First-principles data

SiO2 (amorphous, surface OH: 4.1 nm⁻²), band of the bend of CH bonded to two C and Ru (mixed with the C-C stretch of CH bonded to two C and Ru; the highest in wavenumber of 3 such; 2 modes per cell) at the reacting site before the step O-H* + O-Ru(EtCp)* → (O)2Ru* + EtCpH (earlier: Ru(EtCp)(dmpd) binds at O-H and loses dmpd as Hdmpd; dmpd = 2,4-dimethylpentadienyl), 1.5 nm² cell
functional: r2SCAN+rVV10
remark: such values missed their lab check in r2SCAN+rVV10; one small patch, and a learned potential made the glass
intensity-weighted band centre (harmonic): 1232 cm⁻¹